Calculated properties

| formula | system | method | remark | net Ru growth per cycle (100 °C) [atoms/nm²] | net Ru growth per cycle (200 °C) [atoms/nm²] | net Ru growth per cycle (300 °C) [atoms/nm²] |
|---|---|---|---|---|---|---|
| thermal ALD of Ru on Ru(0001) from RuOF4, then HCHO | doses: 10 Pa for 2 s then 100 Pa for 10 s, with 5 s purges | a mean-field microkinetic model on RPBE//rev-vdW-DF2 (worse than guessing on published processes) | this model missed its lab check; depends on steps whose barriers are unknown; no growth of Ru, with solid RuO2 favoured; that may be false, as this functional puts deposition too far uphill | 0.00 | 0.00 | 0.00 |